At the PBEsol level, the (001) ScSbTe surface in #62 (14.5 Å film) shows an E_surf of 0.64 J/m2.
According to r2SCAN+D4, a neutral fluorine-site vacancy (next to 1 Al) in Na2MgAlF7 in #74 (44-atom cell, from the pure elements) has a formation energy E_f of 7.09 eV.
According to PET-MAD-S 1.6 (machine-learned potential), an arsenic-on-silicon substitution (site 6 of 6) in PdSi3P2 in #1 (1 in 18) has a substitution energy of 0.92 eV.
At the PBEsol level, a lithium-on-zinc substitution in ordered Zr0.5Ti0.5Zn2 in #216 (1 in 16) shows a substitution energy of 0.61 eV.